Simulation summary

compound	symmetry	case	theory	result	experiment
W6NiGa	Pm-3	+3.6% biaxial strain in the (110) plane	DFT-r2SCAN	ρ$_{calc}$ 16.32 g/cm^3; average nearest-neighbor distance ⟨d$_{NN}$⟩ 2.554 Å; minimum distance from W to its nearest neighbors 2.471 Å; first-shell W bond distance (max.) 3.146 Å; (110) out-of-plane strain -2.897 %	-
RuAg2O5	I4mm	-	r2SCAN+D3(BJ)	ρ$_{calc}$ 5.639 g/cm^3; average nearest-neighbor distance ⟨d$_{NN}$⟩ 1.892 Å; lattice parameter a 6.006 Å; cell parameter along the c axis 6.480 Å; mean bond length between the Ag site and its 4 nearest neighbours 2.158 Å	-
elemental phosphorus	#205	-	r2SCAN+D3(BJ)	ρ$_{calc}$ 1.470 g/cm^3; average nearest-neighbor distance ⟨d$_{NN}$⟩ 1.891 Å; lattice parameter a 6.542 Å; first-shell ⟨d⟩ at the P site 1.891 Å	P (phase not stated): density = 1.83 g/cm³ (293 K)
P2S3O2	C2/c	-	r2SCAN+D3(BJ)	ρ$_{calc}$ 2.397 g/cm^3; average nearest-neighbor distance ⟨d$_{NN}$⟩ 1.753 Å; lattice parameter a 15.77 Å; unit-cell edge length b 4.712 Å; cell parameter along the c axis 7.442 Å; β angle of the conventional unit cell 107.6 deg	-
MnRhSr$_{2}$N	#123	-	DFT-PBEsol	ρ$_{calc}$ 5.348 g/cm^3; average nearest-neighbor distance ⟨d$_{NN}$⟩ 2.478 Å; lattice parameter a 5.345 Å; cell parameter along the c axis 3.772 Å; mean bond length between the Mn site and its 8 nearest neighbours 3.271 Å	-
ZnKCl$_{3}$	#221	-	DFT-r2SCAN	ρ$_{calc}$ 2.973 g/cm^3; average nearest-neighbor distance ⟨d$_{NN}$⟩ 2.654 Å; lattice parameter a 4.902 Å; mean bond length between the Zn site and its 6 nearest neighbours 2.451 Å	-
PbClI	Pnma	-	r2SCAN+rVV10	ρ$_{calc}$ 6.779 g/cm^3; average nearest-neighbor distance ⟨d$_{NN}$⟩ 3.092 Å; unit-cell edge length b 4.616 Å; cell parameter along the c axis 9.630 Å; mean bond length between the Pb site and its 5 nearest neighbours 3.109 Å	-
stannous telluride	#139	-	r2SCAN+rVV10	ρ$_{calc}$ 6.236 g/cm^3; average nearest-neighbor distance ⟨d$_{NN}$⟩ 2.934 Å; lattice parameter a 4.481 Å; cell parameter along the c axis 13.06 Å; mean bond length between the Sn site and its 6 nearest neighbours 3.181 Å	SnTe (Fm-3m): density = 6.48 g/cm³
Ru$_{3}$Ta$_{4}$	#191	-	DFT-r2SCAN	ρ$_{calc}$ 14.90 g/cm^3; average nearest-neighbor distance ⟨d$_{NN}$⟩ 2.642 Å; lattice parameter a 5.152 Å; cell parameter along the c axis 4.978 Å; mean bond length between the Ru site and its 12 nearest neighbours 2.778 Å	-
Co2Pt2PdMn2Ni	C2/m	-	DFT-r2SCAN	ρ$_{calc}$ 11.98 g/cm^3; average nearest-neighbor distance ⟨d$_{NN}$⟩ 2.652 Å; lattice parameter a 7.730 Å; unit-cell edge length b 7.262 Å; cell parameter along the c axis 5.459 Å; β angle of the conventional unit cell 134.9 deg	-
LaIrPb2	Cmcm	-	DFT-r2SCAN	ρ$_{calc}$ 11.42 g/cm^3; average nearest-neighbor distance ⟨d$_{NN}$⟩ 2.853 Å; lattice parameter a 4.639 Å; unit-cell edge length b 19.59 Å; cell parameter along the c axis 4.772 Å; first-shell ⟨d⟩ at the Pb site 2.785 Å	-
LaBaPSe	#160	-	DFT-HSE06	ρ$_{calc}$ 5.039 g/cm^3; average nearest-neighbor distance ⟨d$_{NN}$⟩ 3.087 Å; lattice parameter a 4.436 Å; cell parameter along the c axis 22.41 Å; mean bond length between the Ba site and its 6 nearest neighbours 3.289 Å	-
Hg2Mg2SSe3	P3m1	-	DFT-HSE06	ρ$_{calc}$ 5.534 g/cm^3; average nearest-neighbor distance ⟨d$_{NN}$⟩ 2.574 Å; lattice parameter a 4.249 Å; cell parameter along the c axis 13.80 Å; first-shell ⟨d⟩ at the Hg site 2.636 Å	-
CuLaSi	#129	-	DFT-PBEsol	ρ$_{calc}$ 6.325 g/cm^3; average nearest-neighbor distance ⟨d$_{NN}$⟩ 2.661 Å; lattice parameter a 4.229 Å; cell parameter along the c axis 6.766 Å; mean bond length between the La site and its 9 nearest neighbours 3.080 Å	-
Cu$_{2}$NaKC$_{4}$	#123	-	DFT-r2SCAN	ρ$_{calc}$ 2.447 g/cm^3; average nearest-neighbor distance ⟨d$_{NN}$⟩ 1.814 Å; lattice parameter a 4.046 Å; cell parameter along the c axis 19.67 Å; mean bond length between the Na site and its 8 nearest neighbours 2.929 Å	-
Al$_{4}$Pt$_{3}$CoNb$_{4}$	#6	-	DFT-r2SCAN	ρ$_{calc}$ 10.06 g/cm^3; average nearest-neighbor distance ⟨d$_{NN}$⟩ 2.513 Å; lattice parameter a 6.586 Å; unit-cell edge length b 3.768 Å; cell parameter along the c axis 7.475 Å; β angle of the conventional unit cell 90.63 deg	-
aluminum monophosphide	#194	-	DFT-PBEsol	ρ$_{calc}$ 2.479 g/cm^3; average nearest-neighbor distance ⟨d$_{NN}$⟩ 2.345 Å; lattice parameter a 4.062 Å; cell parameter along the c axis 5.432 Å; mean bond length between the P site and its 5 nearest neighbours 2.494 Å	AlP (cubic, F-43m): density = 2.4 g/cm³ (300 K)
Ga$_{2}$Au$_{2}$C$_{3}$	#160	-	DFT-r2SCAN	ρ$_{calc}$ 9.487 g/cm^3; average nearest-neighbor distance ⟨d$_{NN}$⟩ 2.024 Å; lattice parameter a 3.438 Å; cell parameter along the c axis 29.21 Å; first-shell ⟨d⟩ at the Ga site 2.129 Å	-
Ru$_{2}$Ca$_{2}$N$_{3}$	#12	-	DFT-PBEsol	ρ$_{calc}$ 5.473 g/cm^3; average nearest-neighbor distance ⟨d$_{NN}$⟩ 2.038 Å; lattice parameter a 10.40 Å; unit-cell edge length b 3.363 Å; cell parameter along the c axis 5.808 Å; β angle of the conventional unit cell 104.4 deg	-
CdMg2ZnS4	P3m1	-	DFT-PBEsol	ρ$_{calc}$ 3.310 g/cm^3; average nearest-neighbor distance ⟨d$_{NN}$⟩ 2.409 Å; lattice parameter a 3.971 Å; cell parameter along the c axis 13.03 Å; mean bond length between the Mg site and its 4 nearest neighbours 2.436 Å	-
Ga$_{2}$MnV$_{3}$C$_{2}$	#164	P$\bar{3}$m1 ordered phase, 17% dissimilar pairs	DFT-r2SCAN	ρ$_{calc}$ 6.555 g/cm^3; average nearest-neighbor distance ⟨d$_{NN}$⟩ 2.177 Å; lattice parameter a 2.922 Å; cell parameter along the c axis 25.43 Å	-
AlFe$_{14}$Si	#65	-	DFT-PBEsol	ρ$_{calc}$ 7.998 g/cm^3; average nearest-neighbor distance ⟨d$_{NN}$⟩ 2.399 Å; lattice parameter a 5.629 Å; unit-cell edge length b 7.833 Å; cell parameter along the c axis 7.882 Å; mean bond length between the Si site and its 8 nearest neighbours 2.419 Å	-
IrSnSSe$_{3}$	#6	-	r2SCAN+rVV10	ρ$_{calc}$ 7.451 g/cm^3; average nearest-neighbor distance ⟨d$_{NN}$⟩ 2.472 Å; lattice parameter a 5.267 Å; unit-cell edge length b 3.729 Å; cell parameter along the c axis 6.580 Å; β angle of the conventional unit cell 90.77 deg	-
Al$_{3}$Pd$_{2}$RhY$_{2}$La	#38	-	DFT-r2SCAN	ρ$_{calc}$ 6.446 g/cm^3; average nearest-neighbor distance ⟨d$_{NN}$⟩ 2.750 Å; lattice parameter a 3.947 Å; unit-cell edge length b 12.56 Å; cell parameter along the c axis 7.416 Å; mean bond length between the Al site and its 12 nearest neighbours 3.047 Å	-
silver antimony ditelluride	#65	-	DFT-PBEsol	ρ$_{calc}$ 7.539 g/cm^3; average nearest-neighbor distance ⟨d$_{NN}$⟩ 2.934 Å; lattice parameter a 5.975 Å; unit-cell edge length b 8.369 Å; cell parameter along the c axis 4.271 Å; mean bond length between the Ag site and its 6 nearest neighbours 2.940 Å	AgSbTe2 (Fm-3m): density = 7.12 g/cm³ (composition may be Ag19Sb29Te52)
Al$_{2}$Co$_{4}$Ir	#160	-	DFT-PBEsol	ρ$_{calc}$ 9.570 g/cm^3; average nearest-neighbor distance ⟨d$_{NN}$⟩ 2.454 Å; lattice parameter a 2.641 Å; cell parameter along the c axis 41.53 Å; mean bond length between the Al site and its 12 nearest neighbours 2.578 Å	-
CdNiMg$_{2}$	#225	-	DFT-r2SCAN	ρ$_{calc}$ 5.391 g/cm^3; average nearest-neighbor distance ⟨d$_{NN}$⟩ 2.801 Å; lattice parameter a 6.469 Å; mean bond length between the Cd site and its 8 nearest neighbours 2.801 Å	-
C12H8AgN5Se3	C2	-	r2SCAN+D3(BJ)	ρ$_{calc}$ 2.532 g/cm^3; average nearest-neighbor distance ⟨d$_{NN}$⟩ 1.288 Å; lattice parameter a 24.97 Å; unit-cell edge length b 6.351 Å; cell parameter along the c axis 4.696 Å; β angle of the conventional unit cell 93.03 deg	-
CoFe$_{2}$LuC	#123	-	DFT-r2SCAN	ρ$_{calc}$ 9.431 g/cm^3; average nearest-neighbor distance ⟨d$_{NN}$⟩ 2.149 Å; lattice parameter a 3.959 Å; cell parameter along the c axis 4.018 Å; mean bond length between the Lu site and its 12 nearest neighbours 2.813 Å	-
Ga$_{10}$N$_{8}$AsP	#21	-	DFT-r2SCAN	ρ$_{calc}$ 5.801 g/cm^3; average nearest-neighbor distance ⟨d$_{NN}$⟩ 2.015 Å; lattice parameter a 4.735 Å; unit-cell edge length b 23.37 Å; cell parameter along the c axis 4.735 Å; first-shell ⟨d⟩ at the Ga site 1.986 Å	-
Y4Pd2ZnGa	R-3m	-	DFT-r2SCAN	ρ$_{calc}$ 6.600 g/cm^3; average nearest-neighbor distance ⟨d$_{NN}$⟩ 3.050 Å; lattice parameter a 4.996 Å; cell parameter along the c axis 24.57 Å; mean bond length between the Pd site and its 14 nearest neighbours 3.266 Å	-
Ag$_{4}$Au$_{5}$Sb	#156	-	DFT-r2SCAN	ρ$_{calc}$ 12.45 g/cm^3; average nearest-neighbor distance ⟨d$_{NN}$⟩ 2.753 Å; lattice parameter a 4.544 Å; cell parameter along the c axis 11.47 Å; mean bond length between the Sb site and its 11 nearest neighbours 2.988 Å	-